Calculations on MoGeSi in I4mm (+1.6% biaxial strain in the (001) plane) with RPBE yield a ΔE vs. the undeformed cell of 8.505 meV atom⁻¹ and a half-trace of the in-plane stress tensor (compression negative) of 5.842 GPa.
Calculations on ordered Ga0.2Al0.8Sb in R3m (ε_biax = +1.5% in the (0001) plane) with PET-OMAD-S (machine-learned potential) yield a ΔE vs. the undeformed cell of 4.476 meV atom⁻¹ and a half-trace of the in-plane stress tensor (compression negative) of 1.632 GPa.
Calculations on Al2InN3 in P-3m1 with DFT-PBE yield a calculated minimum direct band gap of 2.930 eV.
With GW (G0W0@PBE), we obtain for In2GaAlO6 in P-6m2 a calculated VBM–CBM gap of 3.07 eV.